First-principles data

compound	space group	method	result
Fr2Tl3Br5	C2/m	r2SCAN+rVV10 shifted to the HSE06 gap	n(0) 1.93; electronic dielectric constant 3.73; index of refraction at 589 nm 2.00; optical anisotropy Δn in the long-wavelength limit 0.070; refractive-index anisotropy at 589 nm 0.084; Abbe number Vd 18
AlSrSb2	No. 15	r2SCAN+rVV10 shifted to the HSE06 gap	n(0) 3.43; electronic dielectric constant 11.8; index of refraction at 589 nm 4.15; optical anisotropy Δn in the long-wavelength limit 0.597; refractive-index anisotropy at 589 nm 0.848; threshold energy for direct absorption of 1 per micrometer 1.05 eV
C6H16GeI2P2	No. 2	r2SCAN+rVV10 shifted to the HSE06 gap	n(0) 1.95; electronic dielectric constant 3.82; index of refraction at 589 nm 2.03; optical anisotropy Δn in the long-wavelength limit 0.244; refractive-index anisotropy at 589 nm 0.327; Abbe number Vd 15
ZrNBr	No. 166	r2SCAN+rVV10 shifted to the HSE06 gap	n(0) 2.39; electronic dielectric constant 5.73; index of refraction at 589 nm 2.49; optical anisotropy Δn in the long-wavelength limit 0.056; refractive-index anisotropy at 589 nm 0.078; threshold energy for direct absorption of 1 per micrometer 3.58 eV
AuYBaSe3	No. 11	r2SCAN+rVV10 shifted to the HSE06 gap	n(0) 2.66; electronic dielectric constant 7.10; index of refraction at 589 nm 2.95; optical anisotropy Δn in the long-wavelength limit 0.061; refractive-index anisotropy at 589 nm 0.248; threshold energy for direct absorption of 1 per micrometer 1.32 eV
InSb4F13	No. 82	r2SCAN shifted to the HSE06 gap	n(0) 1.72; electronic dielectric constant 2.97; index of refraction at 589 nm 1.76; optical anisotropy Δn in the long-wavelength limit 0.026; refractive-index anisotropy at 589 nm 0.028; Abbe number Vd 29
RuY3O6	No. 148	r2SCAN shifted to the HSE06 gap	n(0) 2.15; electronic dielectric constant 4.64; index of refraction at 589 nm 2.25; optical anisotropy Δn in the long-wavelength limit 0.119; refractive-index anisotropy at 589 nm 0.149; threshold energy for direct absorption of 1 per micrometer 2.35 eV
ZrSn2Br8	C2/m	r2SCAN+rVV10 shifted to the HSE06 gap	n(0) 2.26; electronic dielectric constant 5.13; index of refraction at 589 nm 2.44; optical anisotropy Δn in the long-wavelength limit 0.195; refractive-index anisotropy at 589 nm 0.279; Abbe number Vd 8.0
Zn2As2O7	No. 15	r2SCAN shifted to the HSE06 gap	n(0) 1.79; electronic dielectric constant 3.20; index of refraction at 589 nm 1.81; optical anisotropy Δn in the long-wavelength limit 0.045; refractive-index anisotropy at 589 nm 0.046; Abbe number Vd 44
CuKFr2F6	No. 225	r2SCAN shifted to the HSE06 gap	n(0) 1.60; electronic dielectric constant 2.55; index of refraction at 589 nm 1.62; Abbe number Vd 37; threshold energy for direct absorption of 1 per micrometer 4.26 eV; computed absorption onset relative to the band gap 0.00 eV
InZnBiF6	No. 149	r2SCAN shifted to the HSE06 gap	n(0) 1.71; electronic dielectric constant 2.94; index of refraction at 589 nm 1.76; optical anisotropy Δn in the long-wavelength limit 0.026; refractive-index anisotropy at 589 nm 0.024; Abbe number Vd 21
UKSbO6	No. 46	r2SCAN shifted to the HSE06 gap	n(0) 1.88; electronic dielectric constant 3.55; index of refraction at 589 nm 1.94; optical anisotropy Δn in the long-wavelength limit 0.051; refractive-index anisotropy at 589 nm 0.067; Abbe number Vd 21